With transition-state theory on rev-vdW-DF2//r2SCAN+rVV10, we obtain for the reaction [C2H3O2]* + Hf(MeCp)2Me(OMe) → Me* + [C2H3O2]Hf(MeCp)2(OMe)* (Hf(MeCp)2Me(OMe) = methoxo(methyl)bis(methylcyclopentadienyl)hafnium) at a full inhibitor layer of acetic acid (bound by AcOH → C2H3O2* + ½ H2; 6.7 per nm²) on bare Cu(111) (1.48 nm² cell, gas at 10 Pa) (remark: not checked against measurements; a higher saddle may lie on the way; an unconfirmed saddle; with estimated vibrations) an Arrhenius activation energy of the reaction from the adsorbed state at 250 °C of 2.63 eV, a log10 of the first-order rate constant for reaction of the adsorbed species, in s⁻¹, at 250 °C of -13.7 and a log10 γ (γ = reaction probability per collision) at 250 °C of -28.6.
Calculations on the reaction Hf(NMe2)4 → C8H23HfN4* + H* (by C-H scission; Hf(NMe2)4 = tetrakis(dimethylamido)hafnium) at a full inhibitor layer of 1,3-dimethylimidazol-2-ylidene (bound by IMe → C5H7N2* + ½ H2; 3.8 per nm²), less one molecule per cell, on bare Ru(0001) (1.57 nm² cell, gas at 10 Pa) with transition-state theory on rev-vdW-DF2//r2SCAN+rVV10 (remark: not checked against measurements; with estimated vibrations) yield an Arrhenius activation energy of the reaction from the adsorbed state at 250 °C of 1.18 eV, a log10 of the first-order rate constant for reaction of the adsorbed species, in s⁻¹, at 250 °C of -2.7, a log10 of the back-reaction rate constant in s⁻¹ at 250 °C of 4.2 and a log10 γ (γ = reaction probability per collision) at 250 °C of -14.7.